Simulation summary

At the OFR2 level, RuB [P-6m2] (+1.6% uniaxial strain along [11-20]) shows a volume of 10.1 Å³/atom.

According to r2SCAN, MgSn3N [No. 221] has a volume of 21.8 Å³/atom.

At the PET-MAD-S 1.6 (machine-learned potential) level, YSc4N5 [No. 87] shows a volume of 12.0 Å³/atom.

At the HSE06+D3(BJ) level, HfNAt [Pmmn] shows a volume of 23.5 Å³/atom.